ScAgS₂ (R3̄m, #166) by PBEsol → compression modulus 86 GPa
NbO (Pm3̄m, #221) by PBEsol → compression modulus 266 GPa